{"compound": "3C-CSi", "system": "B–Al defect pair (BC–AlSi), 3C polytype, charge -1, spin 1/2, about C3v symmetry, nucleus: Si with 3 C at 1.89 to 1.91 Å and 1 B at 1.91 Å, 1.91 Å from the atom with the most spin, mean of 3 alike", "method": "PBEsol on HSE06 geometries", "remark": "the isotropic part lacks core polarization", "²⁹Si isotropic hf coupling (Axx + Ayy + Azz)/3 [MHz]": 13.8, "²⁹Si anisotropic hyperfine parameter b (with A∥ = a + 2b) [MHz]": -1.43}
{"compound": "rhombohedral LaAlO3", "space_group": "R-3c", "system": "Ag on Al's site, in the growth that favours it most, with chemical potentials relative to the elements of 0 eV for Ag and -7.22 eV for Al", "method": "r2SCAN with HSE06 band edges", "remark": "not checked against measurements", "E_form at the VBM (q = +2) [eV]": 0.40, "E_form at the VBM (q = +1) [eV]": 1.68, "E_form at the VBM (q = 0) [eV]": 3.22, "E_form at the VBM (q = -1) [eV]": 5.84, "E_form at the VBM (q = -2) [eV]": 9.06, "formation energy ΔEf with the Fermi level at the center of the bandgap [eV]": 3.18}
{"compound": "amorphous Ga-Zn oxide (Ga:Zn = 5:1)", "system": "O atom (bonded to 3 Ga and 1 Zn; 3.73 Å from the defect) at an O vacancy holding one H (charge +1; as H on metal; the missing O was bonded to 3 Ga; nearest metals Ga at 1.7 Å, Ga at 2.3 Å, Ga at 2.5 Å, Ga at 2.9 Å and Ga at 3.3 Å)", "method": "r2SCAN", "remark": "not checked against measurements; a learned potential made the glass; without the cell's charged background, about 0.2 eV higher per unit of positive charge; with the core hole its sign may differ", "O 1s BE shift (initial state only) vs. mean O BE of the defect-free film [eV]": 0.27, "O 1s binding energy shift without final-state effects, relative to the same atom in the absence of the defect [eV]": 0.10}
{"compound": "splitting of Si(OH)2F–CH3 (a cluster mimicking low-k organosilica) at the Si–C bond by NH2O⁻ under aqueous conditions", "system": "3 additional explicit H₂O, etchant at 1 mol L⁻¹, associative reaction path", "method": "r2SCAN-D4/SMD//B3LYP-D4", "remark": "this method missed its lab check; B3LYP-D4 and ωB97M-V disagree, so the saddle may be misplaced", "effective activation Gibbs energy at 25 °C (maximum rise above the lowest preceding minimum, reactants included) [kJ mol⁻¹]": 138.5, "log10 of the per-bond transition state theory rate in s⁻¹ at 25 °C in 1 M etchant": -11.5}
{"compound": "rutile O2Sn", "space_group": "P4_2/mnm, tetragonal", "system": "Au-on-Sn substitution (AuSn), charge -1, spin 1, about D2h symmetry, nucleus: Au with 6 O at 2.13 to 2.16 Å, part of the defect and with the most spin", "method": "HSE06", "remark": "the ground state is unsure", "atomic spin population (Voronoi partitioning) [electrons]": 1.018, "site-projected net spin of s character (PAW sphere) [electrons]": -0.019, "site-projected net spin of p character (PAW sphere) [electrons]": -0.018, "d-orbital spin population in the atom's PAW sphere [electrons]": 1.041}
{"compound": "mono-H diamond(100)-(2×1), one H per dimer atom", "system": "etch step (*C)2(*CH)CH + H(g) → (*C)(*CH)CH2 + *C• (H• breaking the C-C back bond), 1.01 nm² slab cell", "method": "rev-vdW-DF2//r2SCAN+rVV10", "remark": "r2SCAN+rVV10 missed its lab check on barriers; semilocal DFT tends to lower or remove radicals' barriers", "activation barrier relative to the adsorbed state [eV]": 1.49, "TS energy relative to separated reactants [eV]": 1.39, "energy barrier for the back reaction [eV]": 0.80, "overall activation barrier (maximum energy increase from any state to a subsequent one) [eV]": 1.49}
{"compound": "O diffusion into the Al/Ru-terminated RuAl(110) surface", "system": "weakest-bound of 8 O adatoms per supercell (10.5 atoms/nm²), from its preferred subsurface site in the top 2.15 Å to its preferred site 2.15 to 4.3 Å below the surface, others still adsorbed", "method": "BEEF-vdW + harmonic transition-state theory on rescaled rev-vdW-DF2 geometries and vibrations", "remark": "not checked against measurements", "log₁₀[k(200 °C)/s⁻¹]": -6.5, "log₁₀[k(300 °C)/s⁻¹]": -3.1, "log₁₀[k(400 °C)/s⁻¹]": -0.7}
{"compound": "gaseous IrBr3", "system": "name: iridium tribromide", "method": "binary-encounter-Bethe (BEB) theory on G0W0 levels//ωB97X-D3(BJ)", "remark": "not checked against measurements", "peak electron-impact total ionization cross section (TICS) [Å²]": 19.1, "position of the maximum in the electron ionisation cross-section [eV]": 64}
{"compound": "gaseous BCl2(iPr-amd)", "system": "name: dichloro(N,N'-diisopropylacetamidinato)borane", "method": "binary-encounter-Bethe (BEB) theory on G0W0 levels//ωB97X-D3(BJ)", "remark": "not checked against measurements", "electron-impact total ionization cross section (TICS) at 70 eV [Å²]": 35.5, "electron-impact total ionization cross section (TICS) at 100 eV [Å²]": 34.4, "electron-impact total ionization cross section (TICS) at 200 eV [Å²]": 27.0, "electron-impact total ionization cross section (TICS) at 500 eV [Å²]": 15.7, "electron-impact total ionization cross section (TICS) at 1000 eV [Å²]": 9.48}
{"compound": "hexagonal AlNTi2", "space_group": "P6_3/mmc, hexagonal", "system": "vacancy-mediated Ca diffusion, substitutional on the Al site, paired with V_Al", "method": "RPBE on r2SCAN geometries", "remark": "not checked against measurements; activation energies built on it missed their lab check", "in-plane migration barrier, (001) plane [eV]": 0.69, "energy of the highest solute–vacancy exchange transition state above the lowest-energy solute–vacancy pair [eV]": 0.69}
{"compound": "ordered Hf0.5Zr0.5O2", "space_group": "Pc, monoclinic", "system": "Sr–Si defect pair (SrHf–SiHf), polar orthorhombic phase, Hf and Zr in alternate (001) planes, charge -1, spin 1/2, about C1 symmetry, nucleus: Zr with 7 O at 2.05 to 2.27 Å, 2.27 Å from the atom with the most spin", "method": "PBEsol on HSE06 geometries", "remark": "this charge is never the stable one", "⁹¹Zr nuclear quadrupole coupling constant (NQCC) [MHz]": -44.3, "atomic spin population (Voronoi partitioning) [electrons]": -0.008}
{"compound": "orthorhombic Si2Zr", "space_group": "Cmcm, orthorhombic", "system": "Cu-on-Si substitution (CuSi), lowest of the nonequivalent sites, elemental-reference or zero-vacancy-energy bounds for the rich limits, equilibrium with other compounds disregarded", "method": "PBEsol on r2SCAN geometries", "remark": "not checked against measurements", "Cu impurity formation energy in the Zr-rich limit, referenced to bulk Cu [eV]": -0.85, "Cu impurity formation energy in the Si-rich limit, referenced to bulk Cu [eV]": 0.29}
{"compound": "diamond cubic Si", "space_group": "Fd-3m", "system": "S on Si's site next to Sb on Si's site, in its lowest form at each charge", "method": "HSE06", "relaxation volume in charge state +1 with the Fermi level at the valence band maximum [Å^3]": 10.2, "relaxation volume in charge state +1 with the Fermi level at the conduction band minimum [Å^3]": 7.4, "gradient of formation energy against tensile biaxial strain, (001) plane, charge +1, p-type limit (EF at VBM) [meV/%]": -79, "dE_f/dε for uniaxial stress ∥ [110] (ε > 0 in tension, q = +1, EF = E_VBM, min. over orientations) [meV/%]": -84, "maximum strain derivative of the defect formation energy over orientations, uniaxial tension along [110], charge state +1, Fermi level at the VBM [meV/%]": 10}
{"compound": "the aqueous equilibrium [Hg(SO4)(H2O)5] + SO4²⁻ ⇌ [Hg(SO4)2(H2O)4]²⁻ + H2O", "system": "ligand, in any protonation state: sulfate", "method": "PBE0-D3(BJ)/SMD//B3LYP-D4 with no outer waters", "remark": "the same calculation in ωB97M-V/SMD missed its lab check; the method's mean absolute error on like measurements is 10.0 log units", "log10 of the association constant at 25 °C": 8.2}
{"compound": "amorphous InGaO_x (In/Ga = 2/1)", "system": "O atom (of a hydroxyl; neighbours In at 2.12 Å (which has 6 O), In at 2.17 Å (6 O), In at 2.34 Å (6 O); H at 0.998 Å; 1.0 Å from the defect) at interstitial H (charge +1; as a hydroxyl; nearest metals In at 2.4 Å, In at 2.4 Å, In at 2.7 Å, Ga at 2.7 Å and Ga at 2.9 Å), broadened by 1 eV, energy scale aligned to the experimental peak of ZnO", "method": "LAK with a full core hole on r2SCAN geometries", "remark": "such values missed their lab check; a learned potential made the glass", "photon energy at which the O K-edge absorption cross section first reaches 0.25 Mb [eV]": 533.38, "O K-edge XAS centroid (528–548 eV) [eV]": 539.53, "O K-edge XANES peak energy (peak 1 of 4) [eV]": 534.9, "E_peak (O K-edge XAS, 2nd of 4 peaks) [eV]": 537.0, "energy of the 3rd of 4 peaks in the O K-edge XAS spectrum [eV]": 538.9, "energy position of peak 4 of 4 in the O K-edge X-ray absorption near-edge structure [eV]": 545.7}
{"compound": "diffusion of the Sc self-interstitial along the Σ3 (112)[1-10] symmetric tilt grain boundary in L12 Al3Sc", "method": "r2SCAN", "remark": "not checked against measurements; the defect's lowest form includes an antisite, and might come apart", "segregation energy relative to the same defect in bulk Al3Sc (negative = favourable) [eV]": -3.51}